DFT results

Within hybrid DFT (HSE06), a Ta–Al defect pair (Ta_Sn–Al_Sn) in rutile tin dioxide in P42/mnm, tetragonal (charge +1, spin 1/2, about Cs symmetry, nucleus: Sn with 6 O at 2.07 to 2.08 Å, 4.6 Å from the atom with the most spin) (remark: the isotropic part lacks core polarization) is found to have a Fermi contact term of the ¹¹⁹Sn hyperfine interaction of 16.5 MHz and an anisotropic ¹¹⁹Sn hyperfine coupling constant b (A∥ = a + 2b) of 0.40 MHz.